Crystal & System & Method & Remark & Result \\
\hline
reaction Rh(MeCp)(chd)* + O* → Rh(MeCp)* + cyclo[CH(O)CH2CH2CHCHCH]* on Rh(111) precovered with 7.6 O per nm² & 1.57 nm² cell, chd: 1,3-cyclohexadiene & harmonic transition-state theory on rev-vdW-DF2 & this method missed its lab check on clean surfaces' barriers; includes a transfer of charge that depends on the cell, and is probably overstated; the layer has a lower arrangement that the search missed; the layer rearranges into a higher form than its reference, and a lower one may exist; the search may have missed a lower arrangement of the layer; the path may rise further; only an estimate, as no saddle converged; may be too fast, as any rise to the separated fragments isn't counted & log10 of the forward rate constant in s⁻¹ (200 °C, per site at unit coverages) -1.9; log10 of the forward rate constant in s⁻¹ (300 °C, per site at unit coverages) 0.6; log10 of the forward rate constant in s⁻¹ (400 °C, per site at unit coverages) 2.4 \\
reaction MoH2Cp2* + H* → MoH2(Cp)* + CpH* on Mo(110) precovered with 11.4 H per nm² & slab area 1.75 × 10⁻¹⁴ cm² per cell & harmonic transition-state theory on r2SCAN+rVV10//rev-vdW-DF2 & the same calculation in rev-vdW-DF2 missed its lab check on clean surfaces' barriers; an adsorbate's ring lies on the surface, and has nearly left its metal; an adsorbed state may be short-lived; the barrier may be far too high, as the path may not begin at the reactant's lowest pose; the barrier may be too low, as DFT didn't follow the whole path; DFT didn't follow the whole path; may be too fast, as any rise to the separated fragments isn't counted & log10 of the forward rate constant in s⁻¹ (200 °C, per site at unit coverages) -9.3; log10 of the forward rate constant in s⁻¹ (300 °C, per site at unit coverages) -5.4; log10 of the forward rate constant in s⁻¹ (400 °C, per site at unit coverages) -2.6 \\
surface reaction CH3CH2I* → CH3CHI* + H* over Ir(111) at a Me-amd coverage of 2.5 per nm² & 1.61 nm² cell, Me-amd: N,N'-dimethylacetamidinate & harmonic transition-state theory on rev-vdW-DF2 & this method missed its lab check on clean surfaces' barriers & log10 of the forward rate constant in s⁻¹ (200 °C) 1.8; log10 of the forward rate constant in s⁻¹ (300 °C) 3.5; log10 of the forward rate constant in s⁻¹ (400 °C) 4.8; log10 of the backward rate constant in s⁻¹ (300 °C, per site at unit coverages) 1.4 \\
CH3OH* → CH3O* + H* on Ru(0001) precovered with 2.0 CH2CHCHCH2/nm² & slab area 1.02 × 10⁻¹⁴ cm² per cell & harmonic transition-state theory on RPBE//rev-vdW-DF2 & the reactant is unbound in this method, so this means little & log10 of the forward rate constant in s⁻¹ (200 °C) 7.5; log10 of the forward rate constant in s⁻¹ (300 °C) 8.4; log10 of the forward rate constant in s⁻¹ (400 °C) 9.1 \\